formula  space group  case  theory  remark  result
Ca$_2$AuAs  P2$_1$/m  -  r²SCAN  -  modulus of rigidity (G) 32 GPa; E-modulus 79 GPa
BaLaIrH6Te  P2/m  -  r²SCAN  -  ρ 6.31 g/cm3; E$_{coh}$ 3.84 eV atom⁻¹
VFeOsAl  F-43m  -  r²SCAN  -  V/N 12.5 Å³ per atom
Hf$_6$N$_2$Po  C222$_1$  -  GGA-PBEsol  -  modulus of rigidity (G) 64 GPa; E-modulus 167 GPa
Lu$_5$Si$_3$C(11$\bar{2}$1) surface  P6$_3$/mcm  -  r²SCAN  -  specific surface energy 1.43 J/m^2
Cu$_2$InSn  P4/mmm  -  r²SCAN  -  ρ 8.45 g/cm3; E$_{coh}$ 3.13 eV atom⁻¹; DOS at E$_F$ 0.391 per eV per atom
Rb$_4$InHf$_3$SbO$_{12}$  P3m1  -  GGA-PBEsol  -  net magnetization 0.00 Bohr magnetons per atom
LiCdInO$_3$  Imm2  vacancy on the O sublattice ($\mathrm{V_{O}}$)  a hydrogen-like model (on r2SCAN's band mass)  a hydrogen-like estimate  depth of the defect donor level from the conduction band edge (HSE06 hybrid functional) 0.01 eV
La$_2$RuPtAl$_2$  Pmc2$_1$  -  r²SCAN  -  V/N 21.3 Å³ per atom
MoZn$_4$In$_7$Sn$_4$P$_{16}$  P$\bar{4}$  -  r²SCAN  -  ρ 4.63 g/cm3; E$_{compound}$ − E$_{competing}$ phases 84 meV/atom; E$_{coh}$ 3.24 eV atom⁻¹
Ba8Zr3Ta4O24  Cmmm  -  r²SCAN  -  net magnetization 0.00 Bohr magnetons per atom
Zr$_5$MnAl$_3$  P6$_3$/mcm  -  r²SCAN  -  largest site-resolved magnetic moment 0.21 Bohr magnetons; saturation magnetic polarisation J$_s$ 0.00 T; magnitude of the spin polarisation P at the Fermi energy 0.00 %; E(lowest non-FM order) − E(FM) -4 meV per magnetic atom
AlSi$_2$C$_2$N  P6$_3$mc  -  HSE  -  calculated E$_{gap}$ 3.85 eV
spinel ZnGa2O4  Fd-3m  -  HSE  -  calculated smallest direct band-gap energy E$_g$,dir 4.61 eV; calculated E$_g$^SOC 4.40 eV
Rb$_2$AcF$_5$  Cmcm  -  PBE0  -  net magnetization 0.00 Bohr magnetons per atom
Y$_2$RhAs$_2$  P6$_3$/mmc  -  r²SCAN  -  V/N 21.9 Å³ per atom